First-principles data

Within r2SCAN+SOC, conduction electrons in BeSnAsP [Cc, no. 9] (remark: The undoped crystal's own electrons and holes change the coefficient by 10 μV/K or more up to 10¹⁸ per cm³ at 900 K, and the second set's often at heavier doping and lower temperature too. Those values hang on the gap, and on giving electrons and holes the same relaxation time. r2SCAN usually makes a gap too narrow. HSE06 gives these bands a gap of 1.34 eV) is found to have a thermopower S with 1e+18 carriers/cm³ at 900 K of -583 uV/K, a thermopower S with 1e+19 carriers/cm³ at 900 K of -425 uV/K, a thermopower S with 1e+20 carriers/cm³ at 900 K of -241 uV/K and a thermopower S with 1e+21 carriers/cm³ at 900 K of -123 uV/K.